Calculated properties

compound	space group	case	method	remark	result
HgCd6Se5Te2	R3m	-	HSE06 hybrid DFT	-	density 5.881 g/cm³; average nearest-neighbour interatomic distance 2.695 Å; a-axis length 4.431 Å; cell length c 75.96 Å; average of the 4 shortest interatomic distances from the Hg site 2.754 Å
monoclinic Sr3Ca3Zn2	P2/m	-	r2SCAN meta-GGA	-	density 2.839 g/cm³; average nearest-neighbour interatomic distance 3.375 Å; a-axis length 10.08 Å; lattice parameter b 5.450 Å; cell length c 10.94 Å; angle between the a and c axes of the conventional cell 90.03 deg
BaCaZnSe3	P1	P1 order with 61% unlike pairs	r2SCAN meta-GGA	-	density 4.639 g/cm³; average nearest-neighbour interatomic distance 2.679 Å; a-axis length 7.333 Å; lattice parameter b 8.461 Å; cell length c 12.34 Å
triclinic MgCu2SiSSe3	P1	ordered, space group P1, 50% unlike pairs	HSE06 hybrid DFT	-	density 4.346 g/cm³; average nearest-neighbour interatomic distance 2.288 Å; a-axis length 6.741 Å; lattice parameter b 6.781 Å; cell length c 7.885 Å
SiGeO4	Cmmm	-	DFT (PBEsol)	-	density 5.286 g/cm³; average nearest-neighbour interatomic distance 1.809 Å; a-axis length 6.062 Å; lattice parameter b 6.129 Å; cell length c 2.785 Å; average of the 6 shortest interatomic distances from the Si site 1.799 Å
monoclinic TiSeS4	P2/m	-	HSE06+D3	-	density 3.454 g/cm³; average nearest-neighbour interatomic distance 2.421 Å; a-axis length 5.850 Å; lattice parameter b 3.447 Å; cell length c 6.081 Å; angle between the a and c axes of the conventional cell 90.67 deg
monoclinic Sb2PTe3	Cm	uniaxial strain ε = +1% along [001]	r2SCAN+D3(BJ)	doubtful: the cells may differ in a second way, such as a distortion that only some of them made, so their differences needn't come from the stated change	density 6.032 g/cm³; average nearest-neighbour interatomic distance 2.777 Å; minimum first-shell distance around P 2.528 Å; maximum first-shell bond length around phosphorus 3.586 Å; average lateral strain -0.520 %
cubic TaNi7	Fm-3m	uniaxial strain ε = -3% along [110]	DFT (PBEsol)	-	density 11.13 g/cm³; average nearest-neighbour interatomic distance 2.434 Å; minimum first-shell distance around Ni 2.434 Å; maximum first-shell bond length around nickel 2.515 Å; average lateral strain 0.909 %